compound, symmetry, case, measured, functional, remark, result
PbFe2HfO6, Pmn21, -, -, MS-B86bl, not the ground state, net magnetization 1.0 μB/atom
SrAg3Ga, I4mm, "neutral Ga vacancy, 25-atom cell, from the pure elements", -, r2SCAN meta-GGA, -, energy of formation 0.1 eV
Mg4Au2In (10-11) surface, R-3m, 4.0 Å film, -, r2SCAN meta-GGA, doubtful, mean density of states in a window of roughly ±0.2 eV centred on EF 0.375 states/eV per atom
MnPt8, I4/mmm, -, -, PET-OMat-S (machine-learned potential), -, single-crystal elastic constant C44 86.71 GPa; ν (Hill average) 0.363; longitudinal sound velocity vl (polycrystalline) 3.883 km/s; polycrystalline transverse sound velocity 1.801 km/s; ΘD (elastic) 242.9 K
PtPd3Bi8 (0001) surface, R-3, 11.7 Å film, -, r2SCAN meta-GGA, -, mean density of states in a window of roughly ±0.2 eV centred on EF 0.431 states/eV per atom
KScRu2O6 (1 0 0) surface, Imm2, 8.4 Å film, -, r2SCAN meta-GGA, -, net magnetization 0.4 μB/atom
monoclinic indium germanate, -, "Pd_Ge, 1 in 6", undoped In2Ge2O7 (C2/m): band gap 4.43 eV, r²SCAN0+SOC, -, computed maximum bandgap in the neighbourhood of the Fermi energy 3.240 eV; computed HOMO-LUMO gap 3.240 eV
YZrCu2Ga2 (11-20) surface, P-6m2, 6.4 Å film, -, r2SCAN meta-GGA, -, work function 4.2 eV
GaAlS3, -, "neutral V_S (next to 3 Al and 1 Ga) in a sheet, 20-atom cell, from the pure elements", -, DFT-LDA, doubtful: it includes the strain energy of another functional's geometry, energy of formation 2.9 eV
Zr4Bi3, I-43d, -, -, TM, -, mean density of states in a window of roughly ±0.4 eV centred on EF 0.794 states/eV per atom
PaCl4, I41/amd, "(001) surface, 11.2 Å film", -, r2SCAN meta-GGA, -, largest single-site spin moment (m_max) 1.118 μ_B
TiHf2NbC4 (11-20) surface, R3m, 4.8 Å film, -, HSEsol, -, work function 3.9 eV
Cs2Au2SnS4, Fddd, "neutral V_Au, 36-atom cell", -, r²SCAN+D3(BJ)-ATM, -, M_tot per cell 1 μ_B; largest single-site spin moment (m_max) 0.200 μ_B
Sr2Zn3Al4Si, P-4m2, "neutral Zn interstitial, 30-atom cell, from the pure elements", -, r²SCAN+D3(BJ)-ATM, -, energy of formation 2.3 eV
Mg3Ir2RhIn3, P-62m, "neutral V_In, 27-atom cell, from the pure elements", -, PET-OMat-S (machine-learned potential), -, energy of formation 1.6 eV
Fe2CoAl4, I4/mmm, "neutral Al_i, 28-atom cell", -, N12, "doubtful: the average over energy may be far from the value at the Fermi level itself, and can even change the other way", mean density of states in a window of roughly ±0.4 eV centred on EF 0.622 states/eV per atom